Simulation summary

r2SCAN on r2SCAN+rVV10 geometries gives a Cl atom (in Cl5Si2; bonded to Si; one of 5 alike) of the adsorbed product of the step Si-H* + Si2Cl6 → Si-Si(SiCl3)Cl2* + HCl (SiCl3 = trichlorosilyl) on silicon (100) surface in the 2×1 reconstruction with one hydrogen atom bonded to each dimer atom (surface coverage 0.85 nm⁻²) (remark: the product may have lower forms) a Bader effective charge of chlorine in the ground state of -0.73 e, a Bader charge of Cl with the core hole (hole charge included) of 0.02 e, a change in adsorbate Bader electron population from the ground state to the core-hole state (overestimates electron transfer) of 0.37 and a highest minus lowest initial-state Cl 2p3/2 core-level shift (CLS) among like atoms of 0.11 eV.